layered hexagonal (held flat) ZnO with Y on 12.5% of the cation sites and compensating vacancies on 6.25% of the cation sites, stress-free, one quasi-random Zn39Y6O48 cell | LDA (remark: not checked against measurements) | a-axis length 3.413 angstrom | c-axis length 4.420 angstrom
Sc- and Cl-doped o-Hf₀.₅Zr₀.₅O₂ (Pca2₁), Sc on 6.25% of cation sites and Cl on 3.12% of anion sites, stress-free, one quasi-random Hf15Zr15Sc2O62Cl2 cell | PBEsol (remark: not checked against measurements) | a-axis length 5.268 angstrom | b 5.059 angstrom | c-axis length 5.080 angstrom
rocksalt-structured Al₀.₇₅Sc₀.₂₅N with 4.17% of its cation sites taken by Ca and 4.17% by Hf, stress-free, one quasi-random Al32Sc12Hf2Ca2N48 cell | r²SCAN+rVV10 (remark: not checked against measurements) | a-axis length 4.233 angstrom
rock salt Al0.67Sc0.33N with Zn on 4.17% of the cation sites and Hf on 4.17% of the cation sites, stress-free, one quasi-random Al28Sc16Hf2Zn2N48 cell | LDA (remark: not checked against measurements) | a-axis length 4.210 angstrom
layered hexagonal (held flat) AlN with Be on 12.5% of the cation sites and Ge on 12.5% of the cation sites, stress-free, one quasi-random Al36Be6Ge6N48 cell | r²SCAN (remark: not checked against measurements) | a-axis length 3.238 angstrom | c-axis length 4.255 angstrom
perovskite-phase SrTiO₃ with Na occupying 1 of the Sr sites and Ta occupying 1 of the Ti sites in 8 formula units, one quasi-random cell, stress-free, space group Cm, pseudocubic axes a ≤ b ≤ c | LDA (remark: not checked against measurements; its symmetry isn't settled) | unit-cell dimension a 3.850 angstrom | lattice constant b 3.867 angstrom | cell length c 3.867 angstrom | V/Z 57.57 Å³ | average cation–anion–cation bond angle between linked octahedra 168.8 degrees | greatest deviation of any interaxial angle from 90° 0.1 degrees
polar orthorhombic (Pca21) ZrO2 with V on 3.12% of the cation sites and N on 1.56% of the anion sites, stress-free, one quasi-random Zr31VO63N cell | r²SCAN (remark: not checked against measurements) | a-axis length 5.297 angstrom | b 5.064 angstrom | c-axis length 5.093 angstrom
Ni₃Al (trinickel aluminide) in #221, L12 structure | RPBE | unit cell dimension a 3.598 angstrom [experiment: a = 3.56 Å]
AlN:Zn,Ge (8.33 and 8.33 cat%, respectively), layered hexagonal structure with the layers fixed flat, stress-free, one quasi-random Al40Zn4Ge4N48 cell | LDA (remark: not checked against measurements) | a-axis length 3.280 angstrom | c-axis length 4.190 angstrom
AlN:Be,Zr (4.17 and 4.17 cat%, respectively), layered hexagonal structure with the layers fixed flat, stress-free, one quasi-random Al44Be2Zr2N48 cell | r²SCAN (remark: not checked against measurements) | a-axis length 3.299 angstrom | c-axis length 4.192 angstrom
defective SrZrO₃ (perovskite, 8 f.u. cell, 1 Sr vacancy + 1 O vacancy), lowest arrangement found, stress-free, space group Pm, pseudocubic axes a ≤ b ≤ c | r²SCAN+rVV10 (remark: not checked against measurements) | unit-cell dimension a 4.089 angstrom | lattice constant b 4.101 angstrom | cell length c 4.118 angstrom | V/Z 69.06 Å³ | average cation–anion–cation bond angle between linked octahedra 157.9 degrees | greatest deviation of any interaxial angle from 90° 0.6 degrees
(Si, C)-codoped AlN in the layered hexagonal structure (buckling fixed at zero, 2.08% cation and 2.08% anion substitution, respectively), stress-free, one quasi-random Al47SiCN47 cell | LDA (remark: not checked against measurements) | a-axis length 3.274 angstrom | c-axis length 4.111 angstrom
polar orthorhombic (Pca21) HfO2 with Mg on 6.25% of the cation sites and Mo on 6.25% of the cation sites, stress-free, one quasi-random Hf28Mg2Mo2O64 cell | PBEsol (remark: not checked against measurements) | a-axis length 5.222 angstrom | b 4.997 angstrom | c-axis length 5.032 angstrom
layered hexagonal (held flat) GaN with Gd on 33.3% of the cation sites, clamped to the wurtzite phase's (0001) plane at -2% biaxial strain, one quasi-random Ga32Gd16N48 cell | r²SCAN (remark: not checked against measurements) | a-axis length 3.345 angstrom | c-axis length 5.883 angstrom
layered hexagonal (held flat) AlN with Mg on 8.33% of the cation sites and Hf on 8.33% of the cation sites, clamped to the wurtzite phase's (0001) plane at -3% biaxial strain, one quasi-random Al40Mg4Hf4N48 cell | PBEsol (remark: not checked against measurements) | a-axis length 3.084 angstrom | c-axis length 4.657 angstrom
sphalerite-structure Al₀.₆₇Sc₀.₃₃N:(Zn,Si) with 2.08 at.% Zn and 2.08 at.% Si relative to all cations, stress-free, one quasi-random Al30Sc16SiZnN48 cell | r²SCAN+rVV10 (remark: not checked against measurements) | a-axis length 4.530 angstrom
CaTiO₃ perovskite, 4 Ca replaced by K and 4 Ti replaced by Ta, 8 formula units, one quasi-random cell, stress-free, space group P1, pseudocubic axes a ≤ b ≤ c | LDA (remark: not checked against measurements) | unit-cell dimension a 3.863 angstrom | lattice constant b 3.869 angstrom | cell length c 3.874 angstrom | V/Z 57.90 Å³
polar orthorhombic HfO₂ (space group 29) with cation-site Mg at 6.25% and compensating O vacancies on 3.12% of the O sublattice, (001) film at -2% biaxial strain, one quasi-random Hf30Mg2O62 cell | LDA (remark: not checked against measurements) | a-axis length 5.052 angstrom | b 4.882 angstrom | c-axis length 5.082 angstrom
GaN:Mg,Ti (16.7 and 16.7 cat%, respectively), layered hexagonal structure with the layers fixed flat, clamped to the wurtzite phase's (0001) plane at +2% biaxial strain, one quasi-random Ga32Mg8Ti8N48 cell | PBEsol (remark: not checked against measurements) | a-axis length 3.297 angstrom | c-axis length 4.666 angstrom
h-BN-like Zn₀.₆₇Mg₀.₃₃O with 12.5% La and 6.25% compensating vacancies on the cation sublattice, constrained to be planar, stress-free, one quasi-random Zn23Mg16La6O48 cell | PBEsol (remark: not checked against measurements) | a-axis length 3.507 angstrom | c-axis length 4.523 angstrom
GaN:Li,Ti (12.5 and 25 cat%, respectively), layered hexagonal structure with the layers fixed flat, stress-free, one quasi-random Ga30Ti12Li6N48 cell | r²SCAN+rVV10 (remark: not checked against measurements) | a-axis length 3.367 angstrom | c-axis length 4.482 angstrom
arsenic-substituted Al₀.₆₇Sc₀.₃₃N in the layered hexagonal structure held planar, with 4.17% of anion sites occupied by As, stress-free, one quasi-random Al32Sc16N46As2 cell | PBEsol (remark: not checked against measurements) | a-axis length 3.490 angstrom | c-axis length 4.267 angstrom
Sr-deficient SrZrO₃ perovskite (1 Sr vacancy and 2 H on interstitial sites per 8 f.u.), lowest arrangement found, stress-free, space group Pm, pseudocubic axes a ≤ b ≤ c | r²SCAN+rVV10 (remark: not checked against measurements) | unit-cell dimension a 4.068 angstrom | lattice constant b 4.103 angstrom | cell length c 4.129 angstrom | V/Z 68.93 Å³ | average cation–anion–cation bond angle between linked octahedra 155.0 degrees | greatest deviation of any interaxial angle from 90° 0.3 degrees
layered hexagonal GaN doped with 16.7 cat% Cr, held flat, stress-free, one quasi-random Ga40Cr8N48 cell | PBEsol (remark: not checked against measurements) | a-axis length 3.345 angstrom | c-axis length 4.540 angstrom
zinc blende Zn0.67Mg0.33O with Si on 4.17% of the cation sites and compensating vacancies on 4.17% of the cation sites, stress-free, one quasi-random Zn28Mg16Si2O48 cell | PBEsol (remark: not checked against measurements) | a-axis length 4.552 angstrom
Al,P-codoped polar orthorhombic HfO₂ (Pca2₁) with 3.12% Al and 3.12% P on the cation sites, stress-free, one quasi-random Hf30AlPO64 cell | r²SCAN (remark: not checked against measurements; a more distorted form of the stress-free polar phase is lower) | a-axis length 5.265 angstrom | b 5.023 angstrom | c-axis length 5.056 angstrom
La-substituted rutile TiO₂ (8-f.u. supercell, 2 La_Ti, 1 oxygen vacancy), lowest arrangement found, (101) film clamped to the lattice of SnO2, space group P1, the ideal rutile cell's axes | PBEsol (remark: not checked against measurements; the rutile cell is probably only metastable; the rutile cell is partly reconstructed; for one orientation of the dopants; the film keeps a shear from its dopants' order) | unit-cell dimension a 5.046 angstrom | lattice constant b 4.811 angstrom | cell length c 3.156 angstrom
Y-substituted rutile TiO₂ (8-f.u. supercell, 2 Y_Ti, 1 oxygen vacancy), lowest arrangement found, (101) film clamped to the lattice of RuO2, space group P1, the ideal rutile cell's axes | PBEsol (remark: not checked against measurements; the rutile cell is partly reconstructed; the film keeps a shear from its dopants' order) | unit-cell dimension a 4.644 angstrom | lattice constant b 4.475 angstrom | cell length c 3.213 angstrom
Ca,Ta-codoped polar orthorhombic HfO₂ (Pca2₁) with 6.25% Ca and 12.5% Ta on the cation sites, stress-free, one quasi-random Hf26Ta4Ca2O64 cell | r²SCAN+rVV10 (remark: not checked against measurements; the atoms moved further after the cell was relaxed, which leaves some stress) | a-axis length 5.232 angstrom | b 5.014 angstrom | c-axis length 5.061 angstrom
zinc blende AlN with Sr on 8.33% of the cation sites and Zr on 8.33% of the cation sites, stress-free, one quasi-random Al40Sr4Zr4N48 cell | PBEsol (remark: not checked against measurements) | a-axis length 4.511 angstrom
sphalerite-structure Al₀.₆₇Sc₀.₃₃N:(Ca,Hf) with 8.33 at.% Ca and 8.33 at.% Hf relative to all cations, stress-free, one quasi-random Al24Sc16Hf4Ca4N48 cell | r²SCAN+rVV10 (remark: not checked against measurements) | a-axis length 4.648 angstrom
SiC in P63mc, wurtzite structure | PBEsol | unit cell dimension a 3.078 angstrom | unit cell dimension c 5.051 angstrom